Simulation summary

1. H/Si(001)-(2×1), H-covered everywhere but the reaction site, reaction PH3(g) → PH2* + H* (dissociative adsorption; PH2 goes to the Si atom and H to the Ge atom) at the two atoms of one dimer (bare Si and bare Ge), in-plane supercell area 2.36 nm²: r²SCAN+rVV10 P-Si distance at the transition state (a bond that the reaction forms) 2.28 Å, H-Ge distance at the transition state (a bond that the reaction forms) 2.07 Å, P-H distance at the transition state (a bond that the reaction breaks) 1.58 Å, lower bound on the transition state's imaginary frequency 847 cm-1
2. clean Si(001)-(2×1), reaction PH3(g) → PH2* + H* (dissociative adsorption; PH2 goes to the Si atom and H to the Sn atom) at the two atoms of one dimer (bare Si and bare Sn), in-plane supercell area 2.36 nm²: r²SCAN+rVV10 P-Si distance at the transition state (a bond that the reaction forms) 2.27 Å, H-Sn distance at the transition state (a bond that the reaction forms) 2.04 Å, P-H distance at the transition state (a bond that the reaction breaks) 1.71 Å, lower bound on the transition state's imaginary frequency 845 cm-1